Computed values

When Li2AgCl3 (Immm) (+1.6% biaxial strain in the (100) plane) is calculated with PW91 (remark: doubtful), the directionally averaged hole effective mass (harmonic mean) is 1.343 m_e.